DFT results

| compound | case | theory | bond length r(Te–O) to the ligand's carboxyl group [angstrom] | d(Te–O_oxo) [angstrom] | shortest Te–O(hydroxo) bond distance [angstrom] | longest Te–O(hydroxo) distance [angstrom] |
|---|---|---|---|---|---|---|
| aqueous [TeO(C3H2O4)(OH)4]²⁻ ion | octahedral, singlet, ligand bound by 1 carboxyl O; ligand, in any protonation state: malonate | B3LYP-D4/C-PCM with no outer waters | 2.152 | 1.846 | 1.969 | 2.006 |